Calculated properties

r²SCAN run on Sr2Pt7Al12 (space group P-6) finished: λ at the reflectance dip = 400 nm, R_min at the reflectivity dip = 43 %
r²SCAN run on strontium magnesium silver arsenide Sr₂MgAg₃As₄ (space group P4̄m2, No. 115) finished: λ at the reflectance dip = 720 nm, R_min at the reflectivity dip = 24 %
r²SCAN run on lanthanum copper arsenide LaCu₄As₃ (space group P4/mmm, No. 123) finished: λ at the reflectance dip = 430 nm, R_min at the reflectivity dip = 37 %
r²SCAN run on Sc3Mg3PtSi2 (space group P-62m) finished: λ at the reflectance dip = 600 nm, R_min at the reflectivity dip = 44 %
r²SCAN run on ScRuGa (space group P-62m) finished: λ at the reflectance dip = 490 nm, R_min at the reflectivity dip = 49 %
r²SCAN run on Ba₂Pd₂Sn intermetallic (space group Immm, No. 71) finished: λ at the reflectance dip = 630 nm, R_min at the reflectivity dip = 45 %
r²SCAN run on BaAuAl (space group P4/nmm) finished: λ at the reflectance dip = 660 nm, R_min at the reflectivity dip = 55 %
r²SCAN run on lanthanum rhodium silicide La₃Rh₄Si₄ (space group I4̄3m, No. 217) finished: λ at the reflectance dip = 570 nm, R_min at the reflectivity dip = 42 %